Task: estimate the transition-state theory on optB88-vdW//r²SCAN+rVV10 (no better than guessing on published processes) result for the initial uptake of MoCl5 after the inhibitor benzenethiol (100 Pa; a full layer wherever it stays) on clean molybdenum (110) versus OH-terminated amorphous SiO₂ (4.1 OH/nm²) (precursor partial pressure 10 Pa) (remark: r2SCAN+rVV10 missed its lab check on sticking probabilities; first steps on ideal surfaces, not a film's selectivity; one patch of a glass that a learned potential made; the slab has a lower form; this approach missed its lab check on selectivity; uptake on Mo(110) may be too high; uptake on SiO2 may be too low).
Answer: log10 of the ratio of the uptake rate on Mo(110) to that on SiO₂ at 250 °C 0.0, log10 of the ratio of the uptake rate on Mo(110) to that on SiO₂ at 400 °C 0.4 and log10 of the ratio of the uptake rate on Mo(110) to that on SiO₂ at 550 °C 1.0